## BN (space group F-43m), C on N's site next to S on N's site, charge +1, spin 1/2, about Cs symmetry, nucleus: B with 2 N at 1.52 Å, 1 C at 1.57 Å and 1 S at 1.81 Å, 1.57 Å from the atom with the most spin
r2SCAN on HSE06 geometries results
remark: in a test radical the isotropic part was over 25% off the all-electron value
¹¹B Fermi contact term A_iso: 13.8 MHz
axial part b of the boron-11 hyperfine tensor (where A∥ = a + 2b): 5.14 MHz